First-principles data

According to DFT (PBEsol), a (110) surface slab of AlCo2Si (~8 Å thick, indexed on the ordered crystal's axes) has a theoretical band gap of 0.00 eV.
At the r2SCAN+D3(BJ) level, a substitutional Be impurity at the Se site (BeSe) (site 1 of 2) in γ-InSe (R3m) (1 in every 14 substituted) shows a net spin moment of the cell of 2 μB.
According to DFT (PBEsol), Ca3FeO4 (Pm-3m) has a Poisson's ratio (Hill average) of 0.242, a longitudinal speed of sound in a polycrystal of 7.708 km/s, a transverse speed of sound in a polycrystal of 4.496 km/s and an elastic Debye temperature of 639.7 K.
According to DFT (r2SCAN), the (100) facet of CsPdRbSe2 (Imm2) (15.3 Å thin film) has an electron affinity of 2.46 eV.
According to DFT (r2SCAN), a neutral Mo-on-Ti antisite in TiMoNi2Al4 (Pmm2) (32-atom cell) has a mean outward shift of the defect site's first shell of neighbours of -0.001 Å and a largest shift of a host atom of 0.214 Å.
At the DFT (r2SCAN) level, the (311) surface of L12 Ni3Ge (Pm-3m) (5.3 Å film) shows a mean distance to the nearest neighbour of 2.374 Å, a distance between the film's outermost nuclei of 4.149 Å and a shortest distance between two atoms of 2.354 Å.
According to DFT (r2SCAN), Ni5PdSnSr2 (Cm) has a bulk modulus of 87 GPa.
According to DFT (PBEsol), the (100) facet of InPd2Pu2 (P4/mbm) (3.7 Å thin film) (remark: not the ground state) has a work function of 3.05 eV.